Computed values

TaNbP2 (P-6m2) / PBEsol / lowest optical phonon at the zone centre (negative if imaginary) 189.1 cm⁻¹
Sn<sub>2</sub>GeSe<sub>6</sub> (P-31m), +1.2% biaxial strain in the (0001) plane / LDA / lowest optical phonon at the zone centre (negative if imaginary) 54.87 cm⁻¹